At the r2SCAN meta-GGA level, Bᵢ migration in vanadium disilicide (space group P6₂22) (rate-limiting transition state for 3D diffusion, B with 3 Si and 3 V neighbors) shows a d_min(B-Si) of 1.82 Å, a d_min(B-V) of 1.84 Å, a B offset from the nearest ideal Si position of 1.16 Å and a jump length of B of 3.08 Å.